Relaxed structures from a DFT study of O on C's site next to a vacancy of Si in SiC (F-43m)

They can include metastable forms and reference structures, such as a clean host or a free molecule. Learned potentials proposed many of the starting structures, and made any amorphous part.

A periodic cell (C127OSi127, net moment 2 μB), relaxed in r2SCAN:
255
Lattice="-8.7133 8.7133 8.7133 8.7133 -8.7133 8.7133 8.7133 8.7133 -8.7133" pbc="T T T"
C 7.621 5.453 -5.442
C 5.444 7.625 -5.445
Si 4.358 4.353 -4.353
Si 6.534 6.534 -4.359
Si 4.356 8.714 -4.357
Si 4.353 13.069 -4.351
C 3.267 3.258 -3.258
C 7.624 3.268 -3.268
C 11.98 3.277 -3.276
C 5.444 5.446 -3.265
C 9.805 5.449 -3.273
C 3.267 7.624 -3.267
C 7.633 7.624 -3.276
C 5.447 9.803 -3.268
Si 4.359 2.169 -2.171
Si 8.714 2.179 -2.181
Si 13.072 2.182 -2.182
Si 2.179 4.354 -2.176
Si 6.535 4.358 -2.181
Si 10.892 4.359 -2.181
Si 4.356 6.536 -2.178
Si 8.715 6.536 -2.181
Si 2.178 8.715 -2.178
Si 6.538 8.715 -2.182
Si 4.353 10.897 -2.179
C 3.335 14.072 -1.176
C 3.264 1.061 -1.057
C 7.622 1.089 -1.087
C 11.981 1.092 -1.092
C 1.092 3.261 -1.086
C 5.445 3.266 -1.087
C 9.803 3.269 -1.091
C 3.266 5.446 -1.089
C 7.625 5.446 -1.091
C 1.088 7.624 -1.089
C 5.448 7.625 -1.092
C 3.267 9.803 -1.09
Si 4.387 0.03 0.005
Si 8.717 0.001 -0.001
Si 2.181 2.18 0.003
Si 6.542 2.186 -0.002
Si 10.893 2.18 -0.001
Si 15.247 2.175 -0.001
Si 0.002 4.354 0.001
Si 4.357 4.361 -0.001
Si 8.715 4.359 -0.001
Si 2.177 6.537 0
Si 6.536 6.537 -0.001
Si -0.001 8.715 0.001
Si 4.356 8.716 -0.002
Si 2.174 10.896 -0.003
Si 6.532 10.891 -0.001
Si 4.325 13.081 -0.005
Si 0.01 17.395 -0.005
C 7.625 -1.088 1.091
C 16.333 -1.088 1.091
C 1.121 1.061 1.087
C 5.449 1.093 1.098
C 9.803 1.089 1.088
C 14.158 1.09 1.09
C -1.08 3.258 1.09
C 3.268 3.269 1.091
C 7.625 3.269 1.09
C 11.98 3.268 1.09
C 1.089 5.446 1.089
C 5.445 5.447 1.088
C 9.802 5.445 1.09
C -1.089 7.624 1.089
C 3.265 7.625 1.088
C 7.624 7.624 1.09
C 1.088 9.803 1.089
C 5.446 9.802 1.09
C 3.268 11.977 1.091
C 1.001 14.072 1.158
O 3.441 -0.915 1.264
Si 2.172 13.081 2.147
Si 0.01 15.243 2.147
Si 4.386 -2.174 2.209
Si 8.717 -2.179 2.179
Si 2.182 0.03 2.209
Si 6.55 0.005 2.183
Si 10.894 -0.002 2.177
Si 15.247 -0.004 2.175
Si 0.007 2.169 2.181
Si 4.361 2.194 2.183
Si 8.717 2.18 2.178
Si 13.069 2.177 2.179
Si -2.175 4.353 2.181
Si 2.177 4.361 2.179
Si 6.536 4.361 2.178
Si 10.892 4.357 2.181
Si -0.001 6.536 2.179
Si 4.354 6.538 2.177
Si 8.713 6.535 2.181
Si -2.18 8.714 2.179
Si 2.176 8.716 2.178
Si 6.534 8.713 2.179
Si -0.001 10.897 2.176
Si 4.352 10.891 2.175
Si -2.173 13.069 2.176
C 3.264 -3.235 3.239
C 1.121 -1.092 3.239
C 7.622 -3.265 3.267
C 11.981 -3.271 3.271
C 5.449 -1.081 3.272
C 9.803 -1.091 3.268
C -1.086 1.086 3.265
C 3.276 1.093 3.272
C 7.627 1.091 3.27
C 11.98 1.085 3.264
C -3.266 3.267 3.268
C 1.091 3.266 3.267
C 5.447 3.271 3.27
C 9.801 3.266 3.265
C -1.087 5.446 3.267
C 3.265 5.447 3.268
C 7.622 5.445 3.265
C -3.267 7.625 3.267
C 1.086 7.625 3.271
C 5.441 7.624 3.264
C -1.091 9.803 3.269
C 3.268 9.802 3.268
C -3.268 11.98 3.269
C 1.096 11.978 3.271
Si 4.359 -4.349 4.348
Si 0.007 0.003 4.348
Si 0.001 13.071 4.347
Si 8.714 -4.359 4.358
Si 2.181 -2.175 4.358
Si 6.542 -2.18 4.365
Si 10.893 -2.18 4.358
Si 4.361 0.005 4.373
Si 8.717 0 4.359
Si -2.179 2.178 4.357
Si 2.176 2.186 4.365
Si 6.537 2.181 4.36
Si 10.891 2.175 4.354
Si -0.003 4.358 4.358
Si 4.356 4.361 4.359
Si 8.713 4.357 4.357
Si -2.182 6.534 4.357
Si 2.176 6.537 4.358
Si 6.531 6.535 4.354
Si 10.888 6.532 4.361
Si -0.005 8.715 4.36
Si 4.357 8.713 4.356
Si 8.712 8.71 4.363
Si -2.179 10.892 4.357
Si 2.177 10.891 4.354
C 7.624 -5.447 5.447
C 5.445 -3.265 5.444
C 9.803 -3.27 5.447
C 3.268 -1.088 5.448
C 7.625 -1.089 5.447
C 1.091 1.089 5.444
C 5.447 1.091 5.449
C 9.801 1.087 5.444
C -1.091 3.268 5.447
C 3.267 3.269 5.447
C 7.622 3.266 5.445
C 11.975 3.257 5.436
C 1.086 5.446 5.447
C 5.443 5.445 5.444
C 9.796 5.44 5.439
C -3.264 5.453 5.444
C 3.267 7.624 5.446
C 7.614 7.619 5.436
C 1.089 9.801 5.448
C 5.445 9.804 5.445
C -1.099 7.624 5.455
C -3.271 9.799 5.45
Si 6.535 -4.359 6.536
Si 4.357 -2.179 6.539
Si 8.715 -2.18 6.538
Si 2.177 0.001 6.539
Si 6.536 0 6.54
Si -0.003 2.179 6.536
Si 4.356 2.18 6.54
Si 8.713 2.178 6.535
Si -2.188 4.358 6.537
Si 2.176 4.359 6.538
Si 6.534 4.357 6.535
Si 10.882 4.364 6.542
Si -4.388 6.529 6.546
Si -0.003 6.536 6.538
Si 4.358 6.536 6.535
Si 8.72 6.526 6.542
Si -6.541 8.682 6.546
Si -2.188 8.716 6.543
Si 2.179 8.713 6.535
Si 6.54 8.71 6.535
C 9.715 7.692 7.537
C 7.621 -7.621 7.631
C 5.444 -5.444 7.625
C 3.266 -3.267 7.625
C 7.625 -3.27 7.625
C 1.089 -1.09 7.625
C 5.445 -1.091 7.625
C -1.087 1.088 7.625
C 3.265 1.089 7.625
C 7.622 1.087 7.623
C -3.264 3.265 7.631
C 1.086 3.269 7.625
C 5.443 3.266 7.623
C 9.796 3.26 7.619
C -1.096 5.449 7.628
C 3.267 5.445 7.624
C 7.617 5.44 7.619
C 1.089 7.624 7.625
C 5.446 7.624 7.624
C -3.297 7.621 7.657
Si 4.356 -4.357 8.715
Si 2.177 -2.179 8.716
Si 6.536 -2.18 8.716
Si -0.001 0 8.715
Si 4.354 -0.002 8.716
Si 2.176 2.18 8.716
Si 6.531 2.175 8.714
Si -0.003 4.359 8.714
Si 4.358 4.357 8.714
Si 8.72 4.364 8.704
Si -2.178 6.538 8.717
Si 2.18 6.534 8.713
Si 6.539 6.532 8.71
Si 4.359 8.713 8.712
C 5.448 -3.271 9.804
C 3.265 -1.091 9.804
C 1.086 1.092 9.804
C 5.441 1.085 9.802
C -1.099 3.277 9.803
C 3.267 3.268 9.803
C 7.614 3.257 9.797
C 1.089 5.446 9.802
C 5.446 5.445 9.803
C -3.297 5.478 9.8
C 3.268 7.623 9.801
Si 4.356 -2.18 10.894
Si 2.176 0 10.894
Si -0.005 2.182 10.894
Si 4.357 2.178 10.892
Si -2.188 4.364 10.895
Si 2.179 4.356 10.892
Si 4.359 6.533 10.892
C 3.267 -3.268 11.982
C 1.088 -1.089 11.982
C -1.091 1.091 11.981
C 3.268 1.09 11.98
C -3.271 3.272 11.978
C 1.089 3.27 11.98
Si 4.352 -0.004 13.07
Si -2.179 2.178 13.07
Si 2.177 2.175 13.07
C 3.268 -1.088 14.156
C 1.096 1.093 14.157
Si 0.001 2.169 15.25

A periodic cell (C127OSi127, charge -1, net moment 1 μB), relaxed in r2SCAN:
255
Lattice="-8.7133 8.7133 8.7133 8.7133 -8.7133 8.7133 8.7133 8.7133 -8.7133" pbc="T T T"
Si 6.549 8.699 -6.549
C 7.619 5.454 -5.437
C 5.448 7.625 -5.447
Si 4.359 4.353 -4.354
Si 6.538 6.529 -4.363
Si 4.359 8.711 -4.361
Si 6.536 10.888 -4.36
Si 4.352 13.069 -4.353
C 3.266 3.263 -3.261
C 7.622 3.266 -3.265
C 11.98 3.273 -3.272
C 5.442 5.447 -3.263
C 9.804 5.448 -3.272
C 7.632 7.624 -3.276
C 5.447 9.802 -3.269
Si 4.352 2.17 -2.171
Si 13.072 2.181 -2.181
Si 2.177 4.353 -2.176
Si 6.534 4.357 -2.181
Si 10.89 4.358 -2.182
Si 4.355 6.535 -2.179
Si 8.715 6.535 -2.183
Si 2.178 8.716 -2.179
Si 6.538 8.714 -2.184
Si 4.352 10.895 -2.179
C 3.361 14.049 -1.199
C 3.262 1.069 -1.063
C 7.619 1.087 -1.085
C 11.982 1.09 -1.09
C 1.091 3.263 -1.087
C 5.443 3.267 -1.087
C 9.801 3.267 -1.09
C 3.264 5.447 -1.088
C 7.624 5.446 -1.091
C 11.978 5.446 -1.088
C 5.447 7.625 -1.092
C 3.266 9.801 -1.09
C 5.448 11.975 -1.082
Si 4.371 0.031 0.001
Si 8.714 0 0
Si 2.179 2.177 0.001
Si 6.537 2.186 -0.001
Si 10.893 2.178 -0.001
Si 15.251 2.172 -0.005
Si 0.002 4.352 0
Si 4.355 4.361 0
Si 8.714 4.358 -0.001
Si 13.069 4.356 0.001
Si 2.176 6.537 0
Si 6.535 6.537 -0.001
Si 10.889 6.534 0.002
Si -0.001 8.718 0.002
Si 4.355 8.716 -0.002
Si 2.173 10.9 -0.001
Si 6.53 10.889 0
Si 0.036 13.103 0.027
Si 4.322 13.071 0.005
Si 0.041 17.372 -0.04
C 7.621 -1.088 1.09
C 1.121 1.062 1.083
C 5.444 1.092 1.096
C 9.801 1.088 1.088
C 14.161 1.087 1.09
C -1.081 3.259 1.089
C 3.267 3.272 1.091
C 7.622 3.268 1.09
C 11.98 3.266 1.09
C 1.088 5.446 1.09
C 5.444 5.447 1.088
C 9.8 5.445 1.09
C -1.09 7.624 1.09
C 3.263 7.625 1.088
C 7.623 7.624 1.09
C 1.087 9.803 1.091
C 5.444 9.801 1.091
C 3.264 11.972 1.097
C -1.078 16.333 1.085
C 1.045 14.081 1.152
O 3.446 -0.914 1.265
Si 2.141 13.089 2.143
Si 0.041 15.208 2.124
Si 4.371 -2.178 2.209
Si 8.714 -2.179 2.178
Si 2.175 0.022 2.201
Si 6.543 0.004 2.183
Si 10.894 -0.003 2.176
Si 0.01 2.163 2.174
Si 4.357 2.193 2.183
Si 8.715 2.18 2.179
Si 13.073 2.174 2.177
Si -2.175 4.351 2.179
Si 2.177 4.36 2.18
Si 6.536 4.362 2.18
Si 10.891 4.356 2.181
Si -0.002 6.537 2.179
Si 4.353 6.539 2.178
Si 8.712 6.536 2.183
Si 2.174 8.717 2.18
Si 6.532 8.714 2.181
Si -0.002 10.902 2.18
Si 4.346 10.891 2.177
Si -2.166 13.07 2.177
C 3.262 -3.242 3.248
C 1.121 -1.096 3.241
C 7.619 -3.264 3.266
C 11.982 -3.269 3.269
C 5.444 -1.083 3.271
C 9.801 -1.091 3.267
C -1.083 1.084 3.263
C 3.272 1.091 3.27
C 7.624 1.091 3.269
C 11.98 1.084 3.263
C -3.266 3.265 3.267
C 1.089 3.265 3.267
C 5.446 3.271 3.27
C 9.799 3.266 3.266
C -1.088 5.446 3.266
C 3.265 5.447 3.27
C 7.621 5.445 3.265
C 11.979 5.445 3.267
C 1.084 7.624 3.272
C 5.439 7.623 3.263
C -1.093 9.8 3.272
C 3.267 9.798 3.272
C -3.269 11.98 3.27
C 1.099 11.962 3.288
C 5.439 11.985 3.266
Si 4.352 -4.349 4.348
Si 0.01 -0.004 4.342
Si 0 13.068 4.343
Si 2.179 -2.177 4.356
Si 6.537 -2.18 4.364
Si 10.893 -2.18 4.357
Si 4.357 0.005 4.372
Si 8.715 0 4.359
Si 2.175 2.184 4.363
Si 6.538 2.184 4.363
Si 10.89 2.174 4.353
Si -0.004 4.356 4.357
Si 4.358 4.363 4.362
Si 8.714 4.363 4.362
Si -2.184 6.535 4.355
Si 2.177 6.538 4.36
Si 6.535 6.54 4.358
Si 10.886 6.534 4.365
Si -0.007 8.715 4.363
Si 4.357 8.713 4.358
Si -2.181 10.892 4.358
Si 2.173 10.886 4.36
Si 6.532 10.892 4.357
C 7.622 -5.444 5.445
C 5.443 -3.266 5.446
C 9.801 -3.269 5.446
C 7.622 -1.089 5.447
C 11.98 -1.089 5.445
C 1.089 1.088 5.444
C 5.446 1.091 5.449
C 9.799 1.087 5.445
C -1.092 3.268 5.447
C 3.267 3.269 5.447
C 7.624 3.268 5.446
C 11.975 3.256 5.434
C 1.085 5.446 5.448
C 5.446 5.445 5.447
C 9.797 5.444 5.44
C -3.265 5.453 5.441
C 3.268 7.622 5.449
C 7.612 7.618 5.432
C 5.445 9.804 5.446
C 3.267 -1.088 5.45
C -1.102 7.623 5.457
C -3.274 9.8 5.45
C 1.088 9.794 5.457
Si 6.534 -4.36 6.536
Si 4.355 -2.179 6.539
Si 8.714 -2.18 6.537
Si 2.177 0.001 6.539
Si 6.536 0.001 6.541
Si -0.004 2.178 6.535
Si 4.358 2.183 6.542
Si 8.714 2.183 6.542
Si -2.192 4.357 6.536
Si 2.177 4.359 6.538
Si 6.549 4.367 6.546
Si 10.871 4.361 6.54
Si -4.392 6.539 6.536
Si -0.006 6.535 6.539
Si 4.363 6.536 6.538
Si -2.193 8.717 6.543
Si 2.179 8.71 6.538
Si 6.548 8.711 6.535
Si -0.002 10.891 6.533
Si 8.75 6.562 6.568
C 7.619 -7.615 7.633
C 5.442 -5.442 7.626
C 7.624 -3.27 7.625
C 1.088 -1.089 7.625
C 5.444 -1.091 7.626
C 9.8 -1.089 7.624
C -1.088 1.088 7.625
C 3.265 1.091 7.626
C 7.621 1.087 7.624
C 1.085 3.269 7.625
C 5.446 3.268 7.624
C 9.797 3.261 7.623
C -1.1 5.449 7.628
C 3.268 5.446 7.624
C 7.632 5.446 7.625
C 1.087 7.621 7.627
C 5.449 7.623 7.624
C -3.302 7.622 7.656
Si 6.535 -2.18 8.716
Si -0.002 0 8.715
Si 4.353 -0.001 8.717
Si 2.177 2.181 8.716
Si 6.535 2.18 8.719
Si -0.006 4.36 8.714
Si 4.363 4.359 8.715
Si -2.185 6.538 8.717
Si 2.18 6.534 8.713
Si 6.555 6.532 8.711
Si 4.364 8.711 8.711
C 5.447 -3.27 9.804
C 3.263 -1.091 9.803
C 1.084 1.094 9.803
C 5.439 1.084 9.801
C -1.102 3.278 9.802
C 3.268 3.27 9.801
C 7.612 3.254 9.797
C 1.087 5.448 9.8
C 5.449 5.446 9.802
C -3.302 5.477 9.801
C 3.268 7.622 9.801
Si 4.355 -2.18 10.895
Si 2.174 0.001 10.896
Si 6.532 0.002 10.893
Si -0.007 2.184 10.894
Si 4.357 2.179 10.892
Si -2.193 4.364 10.896
Si 2.179 4.36 10.889
Si 4.364 6.532 10.89
C 1.087 -1.088 11.981
C 5.444 -1.088 11.98
C -1.093 1.093 11.979
C 3.267 1.093 11.977
C 1.088 3.278 11.972
Si -0.002 0.001 13.081
Si 4.346 -0.002 13.07
Si 2.173 2.181 13.065
Si -0.002 4.355 13.069
C 1.099 1.11 14.141
C 3.264 -1.082 14.151
Si 0 2.164 15.246
Si 2.141 -0.036 15.268
C 1.045 -1.026 16.259
